Task: estimate the B3LYP-D4/C-PCM with 12 explicit outer waters result for [Ba(C2H6O7P2)(H2O)6] dissolved in water (capped square antiprismatic, singlet, ligand bound by 1 alcohol OH and 2 phosphoryl O, protonated at coordinated alcohol O and phosphoryl O ×2; ligand, in any protonation state: 1-hydroxyethane-1,1-diphosphonate).
Answer: average Ba–O(phosphoryl) bond length 2.841 angstrom, mean bond length from Ba to the ligand's alcohol OH 2.818 Å, mean Ba–O(H2O) bond length 2.901 angstrom, number of hydrogen bonds donated to outer-sphere water molecules 9 and number of hydrogen bonds accepted from outer-sphere water molecules 9